amorphous form of InGaZnO4, Ga atom (bonded to 4 O at 1.81 to 1.91 Å), defect-free, quenched sample 4 | LAK on r²SCAN geometries (remark: such values missed their lab check; a learned potential made the glass) | quadrupole coupling C_Q of ⁷¹Ga -12.5 MHz
substrate-free Hf0.5Zr0.5O2 film 6 cation layers thick, cut parallel to the (-111) plane of the monoclinic P21/c crystal, Hf and Zr in alternate planes, bare, doped with 1 Ge for Hf per 44 Å² cell, dopants in the second cation layer | PBEsol on r²SCAN+rVV10 geometries (remark: the same calculation in r2SCAN+rVV10 missed its lab check) | segregation energy from the film's middle (negative if favorable) -0.032 eV per Ge